Formula; Space group; Case; Functional; Remark; Result
fcc Ir; Fm-3m; dilute Ba solute; r²SCAN; it replaces Ir; "ΔH_sol (elemental solute reference) 5.58 eV; solution enthalpy at the solid solubility limit 6.67 eV; solute-induced volume change 13.5 Å³ per solute atom; strongest solute–vacancy binding energy among neighboring sites 1.88 eV"
C49-TiSi2; -; isolated Pt solute atom; r²SCAN; "it replaces Si; with a chemical potential of -0.05 eV for the replaced atom"; ΔH_sol (elemental solute reference) -0.97 eV
Cu2MnAl Heusler alloy; Fm-3m; isolated Ru solute atom; r²SCAN; "it replaces Cu; with a chemical potential of -0.13 eV for the replaced atom"; ΔH_sol (elemental solute reference) -0.51 eV
L12 TiAl3; -; isolated Te solute atom; r²SCAN; "it replaces Ti; with a chemical potential of -1.63 eV for the replaced atom"; ΔH_sol (elemental solute reference) 2.33 eV
Mo; Im-3m; isolated Ti solute atom; r²SCAN; it replaces Mo; "ΔH_sol (elemental solute reference) -0.96 eV; solution enthalpy at the solid solubility limit -0.17 eV; solute-induced volume change -0.3 Å³ per solute atom; strongest solute–vacancy binding energy among neighboring sites -0.16 eV"
Nb3Te4; P63/m; isolated Rh solute atom; r2SCAN+rVV10; "it replaces Nb; with a chemical potential of -0.65 eV for the replaced atom"; ΔH_sol (elemental solute reference) 0.32 eV
Mg2CoIr5B2; P4/mbm; dilute Si solute; r²SCAN; "it replaces Co; with a chemical potential of -0.34 eV for the replaced atom"; ΔH_sol (elemental solute reference) -2.68 eV
Y4C5; Pbam; isolated Cu solute atom; r²SCAN; "it replaces C; with a chemical potential of -0.58 eV for the replaced atom"; ΔH_sol (elemental solute reference) 1.59 eV
Zr3GaC2; P63/mmc; isolated Fe solute atom; r²SCAN; "it replaces Ga; with a chemical potential of -0.84 eV for the replaced atom"; ΔH_sol (elemental solute reference) 1.56 eV
Ti3O; P-31c; dilute Cu solute; r²SCAN; "it replaces Ti; with a chemical potential of -0.14 eV for the replaced atom"; ΔH_sol (elemental solute reference) 1.48 eV
MAX-phase Ta2GaC; -; isolated Cu solute atom; r²SCAN; "it replaces Ga; with a chemical potential of -0.21 eV for the replaced atom"; ΔH_sol (elemental solute reference) 0.61 eV
NbP; I41md; dilute fluorine on the phosphorus site; r²SCAN; with a chemical potential of -1.6 eV for the replaced atom; ΔH_sol (elemental solute reference) -1.28 eV
CaGaN; P4/nmm; dilute Si solute; r²SCAN; "it replaces Ga; with a chemical potential of -0.5 eV for the replaced atom"; ΔH_sol (elemental solute reference) -0.84 eV
hcp Zr; -; isolated Ag solute atom; r²SCAN; it replaces Zr; "ΔH_sol (elemental solute reference) 0.23 eV; solution enthalpy at the solid solubility limit 0.52 eV; solute-induced volume change -8.0 Å³ per solute atom; strongest solute–vacancy binding energy among neighboring sites 0.11 eV"
In3Te4; R-3m; isolated Mo solute atom; r2SCAN+rVV10; "it replaces In; with a chemical potential of -0.52 eV for the replaced atom"; ΔH_sol (elemental solute reference) 0.67 eV
WTe2; Pmn21; dilute Fe solute; r2SCAN+rVV10; "it replaces W; with a chemical potential of -0.34 eV for the replaced atom"; ΔH_sol (elemental solute reference) 0.30 eV